Calculated properties

r2SCAN+rVV10 gives the etch step (*O)3SiF + HF(g) + HF(g) → (*O)2SiF2 + *OH + HF(g) (HF breaking the Si-O back bond, with a second HF as the proton's relay) on α-quartz SiO2(10-10) with 7.6 vicinal silanols per 100 Å² (1.31 nm² slab model) (remark: the reference surface relaxed to a lower form; charges from the smooth valence density) a Bader charge of the reacting O atom at the transition state of -1.55 e and a Bader charge of the reacting Si atom at the transition state of 3.26 e.